First-principles data

r2SCAN+rVV10 gives the reaction GeH4 → GeH3* + H* (opening one of the surface's Si-Si bonds) on dimerized Si(100)-(2×1) surface saturated with one Cl atom per dimer atom (1.18 nm² surface unit cell) (remark: not checked against measurements) a reaction energy from the separated reactants to the adsorbed products of 0.41 eV.
ωB97M-V//ωB97X-D3(BJ) predicts that the gas-phase dissociative ionization e⁻ + SnH(OMe)3 → Sn(OMe)3 + H⁺ + 2 e⁻ (remark: not checked against measurements) has a thermochemical threshold at 0 K of 16.44 eV.
scalar-relativistic ωB97M-V predicts that an isolated Al⁰–Sn⁰ atom pair (lowest state found, E(AB) − E(A) − E(B)) (remark: not checked against measurements) has a two-body interaction energy at 0.2 Å separation of 11476.9 eV, a two-body interaction energy at 0.25 Å separation of 7068.9 eV, a two-body interaction energy at 0.3 Å separation of 4698.6 eV, a two-body interaction energy at 0.35 Å separation of 3275.5 eV, a two-body interaction energy at 0.45 Å separation of 1666.1 eV and a two-body interaction energy at 0.5 Å separation of 1228.2 eV.
GGA-PBEsol gives AlB2-type VB2 in No. 191 (remark: not checked against measurements) a SF, summed over both spins of 43.2 Å⁻², a mean Fermi velocity vF of 5.53 ×10⁵ m/s and a DOS at EF of 0.406 states/(eV atom).
r2SCAN+rVV10//rev-vdW-DF2 gives an adlayer of CO on Mo(111) (1.2 nm² cell) an adsorption energy per adsorbate averaged over the adlayer, 14.1 per square nanometre, negative if bound of -1.69 eV.
r2SCAN + T-matrix and Boltzmann transport gives V on Si's site in β-Si3N4 in P63/m (charge -1, 2 unpaired electrons, no free-carrier scattering, 1e20 defects/cm³, averaged over directions) (remark: this method missed its lab check on dopants that give free carriers; the defect's scattering is probably a little low; leaves out scattering by the defect's spin or reorientation; this method makes the pure crystal's conductivity far too high) a thermal resistivity increment ΔW (300 K) of 7.0 m K/kW.
HSE06 on r2SCAN geometries gives an O atom (bonded to 1 In and 3 Zn; 2.58 Å from the defect) at interstitial H (charge -1; as H on metal; nearest metals Zn at 1.7 Å, In at 1.9 Å, In at 2.9 Å, Zn at 3.1 Å and In at 3.5 Å) in amorphous In-Ga-Zn oxide (In:Ga:Zn = 5:1:3) (remark: such values missed their lab check; a learned potential made the glass; usually not the lowest form at this charge; includes a lasting rearrangement of the glass) a ¹⁷O C_Q of -2.88 MHz.
GGA-PBEsol gives the hcp Ru(0001) / 2 atomic planes of hcp Ti(0001) / hcp Ru(0001) junction (films in order from the bottom, supercell of 16/13/16 surface cells, strained ≤ 1.5% to match, close-packed rows of each film at 14° then 14° to those of the film below) (remark: the same calculation in r2SCAN missed its lab check; an idealized interface; a layer is distorted or partly rebuilt) a Wad (Ti/upper Ru) of 5.24 J/m2.
r2SCAN ΔSCF predicts that a Ga atom (neighbours O at 1.88, 1.91, 2.06 and 2.08 Å; H at 1.60 Å; nearest metal Ga at 3.05 Å; 1.58 Å from the defect) at an O vacancy holding two H (charge 0; as two H on metals; the missing O was bonded to 3 Ga; nearest metals Ga at 1.6 Å, Ga at 2.1 Å, Ga at 2.8 Å, Ga at 2.9 Å and Zn at 3.3 Å) in amorphous InGaZnO4 (cooled at 3 K/ps) (remark: not checked against measurements; a learned potential made the glass; includes a lasting rearrangement of the glass) has a Ga 2p binding energy relative to the average for gallium in the defect-free film of -0.03 eV.
optB88-vdW//rev-vdW-DF2 predicts that the reaction SiN(CH3)2* → N(CH3)2* + Si* on Si-terminated hexagonal MoSi2(10-11) (remark: the same calculation in rev-vdW-DF2 missed its lab check) has an activation barrier relative to the adsorbed reactant of 0.84 eV.
HISS gives an O vacancy with added H near the interface of amorphous HfO2 on monolayer WSe2 (2.0 Å into the amorphous HfO2 from interface 1) (remark: one site in one model; shallow levels aren't counted; the passivant doesn't stay bonded at the defect; a nearby site is lower; a lower state of another sort isn't counted; includes a wider rearrangement of the stack) an equilibrium charge state at EF = E_VBM of monolayer WSe2 of 3 e and an equilibrium charge state (EF at the 1L-WSe2 CBM) of 1 e.
PBEsol on r2SCAN geometries gives Co dissolved in ZrN in No. 225 (rich limits from the elemental reference phases or the onset of spontaneous vacancy formation, neglecting secondary compound phases) (remark: the same calculation in r2SCAN missed its lab check) an equilibrium Ea for Zr-vacancy-assisted diffusion from the ground-state site, Zr-rich of 7.68 eV, an activation energy for N-vacancy-mediated diffusion at equilibrium under Zr-rich conditions, referenced to the most stable site of 2.89 eV, an activation energy for Zr-vacancy-mediated diffusion at equilibrium under N-rich conditions, referenced to the most stable site of 2.53 eV and an equilibrium Ea for N-vacancy-assisted diffusion from the ground-state site, N-rich of 9.63 eV.